crystal; space group; system; theory; work function [eV]
LaPt3Al2; P6/mmm; (30-31) surface; r2SCAN meta-GGA; 3.94